Computed values

With r²SCAN, we obtain for trigonal SnGe₅Se₅Te (No. 156) an electron band mass of 0.26 m₀.

With PET-OMat-S+D3(BJ) (machine-learned potential), we obtain for orthorhombic CSe₂ (No. 60) a volume per atom of 29 Å³ per atom.

Calculations on tetragonal USbAs (No. 129) with PBEsol+SOC (remark: doubtful) yield a DOS within ~0.2 eV of EF of 1.812 states/eV per atom, a largest atomic spin magnetic moment of 1.024 Bohr magnetons and a largest orbital moment magnitude on any atom of 1.861 Bohr magnetons.

With DFT-LDA, we obtain for rhombohedral In₂ZrBr₆ (No. 148) a theoretical Eg (direct) of 2.217 eV.

Calculations on tetragonal Sc₅Pt₄Zn (No. 123) with GGA-PBEsol yield a formation enthalpy of -1.0 eV/atom.

Calculations on trigonal SrPb₂Te₃ (No. 164) with mTASK yield a theoretical band gap of 2.4 eV.

With DFT-LDA, we obtain for monoclinic C₆H₈N₂O₃ (No. 15) (at 6 GPa) an electron band mass of 2.60 m₀.

Calculations on trigonal TaIrCuAl₅ (No. 156) with rev-vdW-DF2 (remark: doubtful: it includes the strain energy of another functional's geometry) yield a formation enthalpy of -0.3 eV/atom.

With B3LYP, we obtain for monoclinic BeMgHgSe₃ (No. 8) a theoretical band gap of 2.5 eV.

With GW (G0W0@HSE06), we obtain for In3Al3P2As4 (P3m1) an E_onset (α = 10 μm⁻¹) of 2.906 eV, an optical reflectivity at a wavelength of 589 nm of 28.26 %, a refractive index at 589 nm of 3.264, an extinction coefficient κ (λ = 589 nm) of 0.133, a refractive index at 193 nm of 1.945 and an extinction coefficient κ (λ = 193 nm) of 2.839.

Calculations on monoclinic Ca₂CrNbO₆ (No. 12) with r²SCAN yield a D_calc of 4.608 g cm⁻³, a ⟨dNN⟩ of 2.047 Å, a lattice parameter a of 9.433 Å, a cell length b of 5.480 Å, a c of 5.492 Å and a cell angle beta (conventional cell) of 125.4 deg.

With vdW-DF, we obtain for AgRbLi2Te2 (P4mm) a lowest ω_opt(Γ) (< 0 if imaginary) of 46.60 cm-1.

With SCAN+rVV10, we obtain for hexagonal DySH (No. 187) a formation enthalpy of -1.8 eV/atom.

Calculations on HfTi4N (C2/c) (+3.6% biaxial strain in the (010) plane) with r²SCAN yield a volume per atom of 16 Å³ per atom.

With HSE, we obtain for tetragonal YNi₂Ge₂ (No. 129) a theoretical band gap of 0.0 eV.

With GGA-PBEsol, we obtain for rhombohedral In₂Sb₅ (No. 166) (remark: doubtful) a DOS within ~0.2 eV of EF of 0.520 states/eV per atom.